First-principles data

With r2SCAN, we obtain for Y7Ni2S2 in Imm2, no. 44 a heat of formation of -0.92 eV per atom.
Calculations on C5H5AgN2O2 in P21/c, no. 14 with r2SCAN+rVV10 yield a heat of formation of -0.26 eV per atom.
Calculations on C26H42Si2 in P-1 with r2SCAN+rVV10 yield a heat of formation of -0.04 eV per atom.
Calculations on Nb5AlAs2 in I4/mcm, no. 140 with r2SCAN yield a heat of formation of -0.59 eV per atom.